Simulation summary

Zr₃CoZn intermetallic (Cmcm, orthorhombic); r2SCAN; D_calc: 7.05 g/cm^3; formation energy with respect to competing phases: 43 meV per atom; energy of cohesion: 4.87 eV/atom; density of states at the Fermi energy: 0.63 per eV per atom
W₃Sn₂ intermetallic (Pmma, orthorhombic); r2SCAN; D_calc: 11.40 g/cm^3; formation energy with respect to competing phases: 68 meV per atom; energy of cohesion: 6.02 eV/atom; density of states at the Fermi energy: 0.30 per eV per atom
Ta₂PtSn₃ intermetallic (Pmma, orthorhombic); PBEsol; D_calc: 12.63 g/cm^3; density of states at the Fermi energy: 0.46 per eV per atom
Li₄CoFeS₄ (lithium cobalt iron sulfide) (Pm, monoclinic); r2SCAN; D_calc: 2.58 g/cm^3; formation energy with respect to competing phases: 47 meV per atom; energy of cohesion: 3.83 eV/atom
Mo3Al4B2 (P-1); r2SCAN; D_calc: 6.04 g/cm^3; formation energy with respect to competing phases: 91 meV per atom; energy of cohesion: 5.20 eV/atom; density of states at the Fermi energy: 0.28 per eV per atom
K₂Pt intermetallic (P6₃/mmc, hexagonal); r2SCAN+rVV10; D_calc: 5.28 g/cm^3; energy of cohesion: 2.62 eV/atom
K₃Fe₂Co₄As₆ (potassium iron cobalt arsenide) (C2/m, monoclinic); r2SCAN; D_calc: 4.97 g/cm^3; formation energy with respect to competing phases: 16 meV per atom; energy of cohesion: 3.57 eV/atom; density of states at the Fermi energy: 0.32 per eV per atom
Ba1 Fe2 O6 Te1 (Cmc2₁, orthorhombic); r2SCAN; D_calc: 5.77 g/cm^3; formation energy with respect to competing phases: 53 meV per atom; energy of cohesion: 4.91 eV/atom
Y₂Si (yttrium silicide) (Amm2, orthorhombic); r2SCAN; D_calc: 4.33 g/cm^3; formation energy with respect to competing phases: 69 meV per atom; energy of cohesion: 4.93 eV/atom; density of states at the Fermi energy: 0.50 per eV per atom
TlAgCd₂Te₃ (thallium silver cadmium telluride) (P6₃/mmc, hexagonal); r2SCAN+rVV10; D_calc: 6.73 g/cm^3; formation energy with respect to competing phases: 75 meV per atom; energy of cohesion: 2.57 eV/atom; density of states at the Fermi energy: 0.02 per eV per atom
CoSc₂ZrO₆ (cobalt scandium zirconium oxide) (Ibca, orthorhombic); r2SCAN+U; D_calc: 4.68 g/cm^3; formation energy with respect to competing phases: 21 meV per atom
CuAuCrO₅ (copper gold chromium oxide) (P2₁/m, monoclinic); r2SCAN+U; D_calc: 5.70 g/cm^3; formation energy with respect to competing phases: 46 meV per atom
Sc2Ta2N (P-1); r2SCAN; D_calc: 9.22 g/cm^3; formation energy with respect to competing phases: 74 meV per atom; energy of cohesion: 6.56 eV/atom; density of states at the Fermi energy: 0.73 per eV per atom
BaMn₃FeF₁₁ (barium manganese iron fluoride) (P6₃, hexagonal); r2SCAN; D_calc: 4.23 g/cm^3; formation energy with respect to competing phases: 24 meV per atom; energy of cohesion: 4.70 eV/atom
BiInNbTe₅ (bismuth indium niobium telluride) (P6₃mc, hexagonal); r2SCAN+rVV10; D_calc: 6.95 g/cm^3; formation energy with respect to competing phases: 115 meV per atom; energy of cohesion: 3.37 eV/atom; density of states at the Fermi energy: 0.10 per eV per atom
ZnSiO2 (P-6m2); r2SCAN; D_calc: 3.06 g/cm^3; formation energy with respect to competing phases: 117 meV per atom; energy of cohesion: 5.10 eV/atom; density of states at the Fermi energy: 0.08 per eV per atom
BaY₂Mg₂C₃ (barium yttrium magnesium carbide) (P1̄, triclinic); r2SCAN; D_calc: 3.58 g/cm^3; formation energy with respect to competing phases: 58 meV per atom; energy of cohesion: 4.84 eV/atom; density of states at the Fermi energy: 0.36 per eV per atom
SrMn₂PtTe₆ (strontium manganese platinum telluride) (C2/m, monoclinic); r2SCAN; D_calc: 5.89 g/cm^3; formation energy with respect to competing phases: 138 meV per atom; energy of cohesion: 3.40 eV/atom; density of states at the Fermi energy: 0.40 per eV per atom
Ti₃S (titanium sulfide) (Cmcm, orthorhombic); r2SCAN; D_calc: 4.86 g/cm^3; formation energy with respect to competing phases: -13 meV per atom; energy of cohesion: 5.17 eV/atom; density of states at the Fermi energy: 0.64 per eV per atom
TmSc₃O₆ (thulium scandium oxide) (P2₁/m, monoclinic); r2SCAN; D_calc: 5.73 g/cm^3; formation energy with respect to competing phases: 75 meV per atom
Ga₃Se₄ (gallium selenide) (P2, monoclinic); r2SCAN+rVV10; D_calc: 4.91 g/cm^3; formation energy with respect to competing phases: 83 meV per atom; energy of cohesion: 3.45 eV/atom
Ge2 N5 Ti1 Zr1 (P3m1, trigonal); r2SCAN; D_calc: 5.62 g/cm^3; formation energy with respect to competing phases: 102 meV per atom; energy of cohesion: 5.56 eV/atom; density of states at the Fermi energy: 0.14 per eV per atom
Be3Sb2P4 (P21/m); r2SCAN+rVV10; D_calc: 3.75 g/cm^3; formation energy with respect to competing phases: 67 meV per atom; energy of cohesion: 3.72 eV/atom; density of states at the Fermi energy: 0.05 per eV per atom
As1 Au1 C1 (Pm, monoclinic); r2SCAN+rVV10; D_calc: 9.66 g/cm^3; formation energy with respect to competing phases: 42 meV per atom; energy of cohesion: 4.83 eV/atom; density of states at the Fermi energy: 0.14 per eV per atom